Simulation summary

monoclinic FeSeO<sub>3</sub>F (space group P2<sub>1</sub>/c), (100) facet, O termination above FeO
functional: r2SCAN+U
displacement of surface oxygen atoms away from the middle of the slab: 0.04 Å